Calculated properties

PET-OMat-S (machine-learned potential) gives AlCo6 (No. 148) a volume per atom of 11 Å^3/atom.

r2SCANh predicts that GaNaGeSe4 (No. 82) has a theoretical E_g of 3.0 eV.